Simulation summary

At the r2SCAN+rVV10 level, LaRu2As2 in I4/mmm shows a ρ_calc of 8.67 g/cc, a formation energy ΔEcp relative to the most competing phases of 6 meV per atom, an energy of cohesion of 5.62 eV atom⁻¹ and a DOS at EF of 0.45 per eV per atom.
According to PBE, PaFe₂Si₂ in I4/mmm, No. 139 has a magnetic moment of 0.0 μB per atom.